When interstitial O in a stack of amorphous ZrO2 sandwiched between TiN(001) electrodes (2.0 Å from the electrode's outer plane at interface 2, 8.6×10¹³ per cm²) is calculated with DFT (r2SCAN) (remark: one site in one model; the defect moves or rebonds away from this site; includes a wider rearrangement of the stack; not checked against measurements), the ΔE_f at the gate-electrode Fermi level, O2 molecules as reference is -4.78 eV.

When interstitial F in a stack of orthorhombic Hf0.5Zr0.5O2 between TiN(111) electrodes (1.1 Å from the electrode's outer plane at interface 1, 6.3×10¹³ per cm²) is calculated with LAK (remark: one site in one model; not checked against measurements), the ΔE_f at the gate-electrode Fermi level, F2 molecules as reference is -4.79 eV.

When V_O in a TiN(001)/m-HfO2(010)/TiN(001) stack (9.4 Å from the electrode's outer plane at interface 2, in the monoclinic HfO2, at a site bonded to 4 Hf, 9.4×10¹³ per cm²) is calculated with DFT (r2SCAN) (remark: one site in one model; not checked against measurements), the ΔE_f at the gate-electrode Fermi level, O2 molecules as reference is 6.81 eV, the scavenging energy to move this site's O into the electrode (negative if favourable), on an inner site of the electrode's N, which is pushed towards the interface or into it is 6.90 eV, the O scavenging energy with this site's O substituting at an already empty N site in the electrode (negative = energy gain) is 2.24 eV and the interface segregation energy of O from this site, nearer interface (negative if favourable) is 0.93 eV.

When La on Hf's site in a stack of amorphous HfO2 between Ru(0001) electrodes (9.4 Å from the electrode's outer plane at interface 2, in the amorphous HfO2, at a site bonded to 7 O, 10.5×10¹³ per cm²) is calculated with LAK (remark: one site in one model; includes a wider rearrangement of the stack; far spins add noise; not checked against measurements), the defect formation energy at the Fermi energy of the electrode relative to double-hcp lanthanum and hcp hafnium is -0.50 eV.

We ran LAK on substitutional Nb on the Hf site in the Ti3AlC(001)/m-HfO2(001)/Ti3AlC(001) metal–insulator–metal stack (2.2 Å from the electrode's outer plane at interface 1, at a site bonded to 6 O, 7.5×10¹³ per cm²) (remark: one site in one model; far spins add noise; not checked against measurements) and found that its formation energy at the electrode's Fermi level (against bcc Nb and hcp Hf) is 2.42 eV.

We ran DFT (r2SCAN) on Cl substituting for O in a stack of amorphous Al2O3 sandwiched between Mo(110) electrodes, with 6.2 nm⁻² of excess O (8.7 Å from the electrode's outer plane at interface 1, in the amorphous Al2O3, at a site bonded to 3 Al, 8.9×10¹³ per cm²) (remark: one site in one model; includes a wider rearrangement of the stack; a lone defect's would differ; not checked against measurements) and found that its formation energy at the metal gate Fermi level, chemical potentials from Cl2 and O2 molecules is 4.37 eV.

We ran DFT (r2SCAN) on interstitial hydrogen in an m-HfO2(010) stack contacted on both sides by Pt(111) electrodes (3.8 Å inside the electrode from interface 1, 9.4×10¹³ per cm²) (remark: one site in one model; only metastable here; not checked against measurements) and found that its ΔE_f at the gate-electrode Fermi level, H2 molecules as reference is 0.38 eV.

We ran LAK on an N vacancy in a TaN(001)-electrode stack of amorphous HfO2 holding 4.8 more O per nm² (in the electrode's outer plane at interface 1, at a site bonded to 1 Hf + 5 Ta, 8.0×10¹³ per cm²) (remark: one site in one model; includes a wider rearrangement of the stack; not checked against measurements) and found that its ΔE_f at the gate-electrode Fermi level, N2 molecules as reference is 1.89 eV.

We ran DFT (PBEsol) on interstitial H in a stack of amorphous Al2O3 sandwiched between TiN(001) electrodes (3.6 Å inside the electrode from interface 2, 8.6×10¹³ per cm²) (remark: one site in one model; its own relaxation would lower it; not checked against measurements) and found that its ΔE_f at the gate-electrode Fermi level, H2 molecules as reference is 2.12 eV.

We ran DFT (r2SCAN) on Al substituting for Hf in a stack of amorphous HfO2 sandwiched between W(110) electrodes, with 6.2 nm⁻² of excess O (3.1 Å from the electrode's outer plane at interface 1, in the amorphous HfO2, at a site bonded to 7 O, 8.8×10¹³ per cm²) (remark: one site in one model; includes a wider rearrangement of the stack; not checked against measurements) and found that its defect formation energy, Fermi level at that of the electrode, fcc Al and hcp Hf references is 1.21 eV.

When interstitial oxygen in an m-HfO2(010) stack contacted on both sides by Mo(110) electrodes (3.4 Å inside the electrode from interface 1, 9.4×10¹³ per cm²) is calculated with LAK (remark: one site in one model; not checked against measurements), the ΔE_f at the gate-electrode Fermi level, O2 molecules as reference is -0.61 eV.

When F-substituted O site in an a-Ta2O5 layer stack contacted by TiN(001) electrodes (2.0 Å from the electrode's outer plane at interface 1, at a site bonded to 2 Ta + 1 Ti, 8.6×10¹³ per cm²) is calculated with DFT (PBEsol) (remark: one site in one model; includes another atom's leaving its site; includes a wider rearrangement of the stack; not checked against measurements), the formation energy at the metal gate Fermi level, chemical potentials from F2 and O2 molecules is 0.60 eV.

We ran hybrid DFT (HSE06) on O at an interstitial site in a stack of orthorhombic Hf0.5Zr0.5O2 between two W(001) contacts (1.6 Å from the electrode's outer plane at interface 2, 7.5×10¹³ per cm²) (remark: one site in one model; not checked against measurements) and found that its ΔE_f at the gate-electrode Fermi level, O2 molecules as reference is -4.74 eV.